Computed values

We ran DFT (PBEsol) on Ir–vacancy pair on the Si sublattice in orthorhombic IrSi (No. 62) (remark: the same calculation in r2SCAN missed its lab check on diffusion in compounds; the perfect crystal would probably distort at 0 K; a lower path may exist; the crystal distorts easily, so it may depend on the cell; may not be converged with the cell's size) and found that its activation energy for diffusion along a (formation + migration), stoichiometric crystal at 300 °C is 5.15 eV and its activation enthalpy for diffusion parallel to c, ΔHf + ΔHm, at stoichiometry and 300 °C is 5.15 eV. When the Si vacancy on Ni/Si-terminated fluorite NiSi2(110) (ideal bulk termination) is calculated with r2SCAN meta-GGA (remark: this method missed its lab check on pure metals' adatoms; which defect holds an off-stoichiometry is unsure; this ideal face wouldn't be stable in equilibrium), the ΔEf + ΔEm for diffusive transport along [-110], stoichiometric crystal at 300 °C is 2.43 eV and the activation energy for diffusion perpendicular to [-110] (formation + migration), stoichiometric crystal at 300 °C is 2.59 eV.